Simulation summary

[r2SCAN+rVV10 on rev-vdW-DF2 geometries] bare monoclinic ZrO2(-111) substrate, ordered monolayer of the phosphonic acid C11H26NO3P (R-PO(OH)2 → RPO3H* + H*, R = 11-aminoundecyl, H* on a surface anion), 2.25 molecules per nm², 1 per cell (remark: this kind of calculation missed its lab check; such changes were mostly too negative; protons moved, so the layer isn't quite the equation's product): Φ_coated − Φ_uncoated (step in E_vac at zero band bending) = -1.44 eV
[r2SCAN+rVV10 on rev-vdW-DF2 geometries] pristine (10-10) surface of wurtzite ZnO, ordered monolayer of the carboxylic acid C12H22O2 (R-COOH → RCOO* + H*, R = undec-10-enyl, H* on a surface anion), 4.47 molecules per nm², 3 per cell (remark: this kind of calculation missed its lab check; such changes were mostly too negative): Φ_coated − Φ_uncoated (step in E_vac at zero band bending) = -0.25 eV
[BEEF-vdW on rev-vdW-DF2 geometries] bare (110)-oriented tantalum surface, ordered monolayer of the sulfonic acid C10H5F17O3S (R-SO3H → RSO3* + ½ H2, R = 1H,1H,2H,2H-perfluorodecyl), 3.26 molecules per nm², 1 per cell (remark: this kind of calculation missed its lab check; such changes were mostly too negative): ΔΦ = -1.23 eV
[BEEF-vdW on rev-vdW-DF2 geometries] bare (111)-oriented rhodium surface, ordered monolayer of the sulfonic acid C8H18O3S (R-SO3H → RSO3* + ½ H2, R = octyl), 4.02 molecules per nm², 1 per cell (remark: this kind of calculation missed its lab check; such changes were mostly too negative): ΔΦ = -2.40 eV
[BEEF-vdW on rev-vdW-DF2 geometries] bare NiAl(110), ordered monolayer of the carboxylic acid C11H5F17O2 (R-COOH → RCOO* + ½ H2, R = 1H,1H,2H,2H-perfluorodecyl), 2.89 molecules per nm², 1 per cell (remark: this kind of calculation missed its lab check; such changes were mostly too negative): ΔΦ = 0.22 eV
[r2SCAN+rVV10 on rev-vdW-DF2 geometries] pristine AlN(10-10), ordered monolayer of the phosphonic acid C6H6F9O3P (R-PO(OH)2 → RPO3H* + H*, R = 1H,1H,2H,2H-perfluorohexyl, H* on a surface anion), 2.16 molecules per nm², 1 per cell (remark: this kind of calculation missed its lab check; such changes were mostly too negative; protons moved, so the layer isn't quite the equation's product): Φ_coated − Φ_uncoated (step in E_vac at zero band bending) = 1.36 eV
[BEEF-vdW on rev-vdW-DF2 geometries] bare (111)-oriented platinum surface, ordered monolayer of the alcohol C12H26O (R-OH → RO* + ½ H2, R = dodecyl), 5 molecules per nm², 1 per cell (remark: this kind of calculation missed its lab check; such changes were mostly too negative): ΔΦ = -1.10 eV
[r2SCAN+rVV10 on rev-vdW-DF2 geometries] bare (111)-oriented iridium surface, ordered monolayer of the alcohol C8H18O (R-OH → RO* + ½ H2, R = octyl), 3.93 molecules per nm², 1 per cell (remark: this kind of calculation missed its lab check; such changes were mostly too negative): ΔΦ = -1.18 eV
[r2SCAN+rVV10 on rev-vdW-DF2 geometries] Al2O3(1-102) (α phase, clean surface), ordered monolayer of the phosphonic acid C6H7O3P (R-PO(OH)2 → RPO3H* + H*, R = phenyl, H* on a surface anion), 4.11 molecules per nm², 2 per cell (remark: this kind of calculation missed its lab check; such changes were mostly too negative; protons moved, so the layer isn't quite the equation's product): Φ_coated − Φ_uncoated (step in E_vac at zero band bending) = -0.71 eV
[r2SCAN+rVV10 on rev-vdW-DF2 geometries] uncoated rutile-phase TiO2(110), ordered monolayer of the alcohol C12H26O (R-OH → RO* + H*, R = dodecyl, H* on a surface anion), 2.61 molecules per nm², 1 per cell (remark: this kind of calculation missed its lab check; sensitive to the slab's thickness; such changes were mostly too negative): Φ_coated − Φ_uncoated (step in E_vac at zero band bending) = -1.28 eV
[BEEF-vdW on rev-vdW-DF2 geometries] bare (111)-oriented silver surface, ordered monolayer of the carboxylic acid C3H6O2 (R-COOH → RCOO* + ½ H2, R = ethyl), 4.63 molecules per nm², 1 per cell (remark: this kind of calculation missed its lab check; such changes were mostly too negative): ΔΦ = 0.08 eV